{"formula": "Ge1 La2 Mg1 O6", "sg": "No. 148", "case": "W-on-La substitution, 1 in every 6 substituted", "xc": "WC", "total spin moment m_s of the cell [Bohr magnetons]": 3, "largest local magnetic moment (spin contribution) [Bohr magnetons]": 2.234}
{"formula": "Cl1 Cu1 O2 Sr2", "sg": "No. 166", "case": "F-on-O substitution, 1 in every 8 substituted", "xc": "HISS", "remark": "doubtful", "theoretical widest DOS gap near the Fermi level E_F [eV]": 1.886}